DFT results

compound, symmetry, theory, remark, heat of formation [eV atom⁻¹]
As1 Sb1 Sn1 Sr2, P2_1/m, GGA-PBEsol, -, -0.8
Co3 Ge2 Sn1, P6/mmm, r²SCAN, -, -0.1
Ba1 In1 Mg1 Sr1, F-43m, r2SCAN+rVV10, doubtful: it includes the strain energy of another functional's geometry, -0.3
H6 K2 Sn1, P-3m1, LDA, -, -0.1